Computed values

Calculations on N_{i} in B-Nb2O5 with HSE06 (remark: this charge state isn't settled) yield a shortest N–O separation, defect charge +3 of 1.25 Å, a shortest N–O separation, defect charge 0 of 1.27 Å, a shortest N–O separation, defect charge -1 of 1.29 Å and a shortest N–Nb separation, defect charge -3 of 2.10 Å.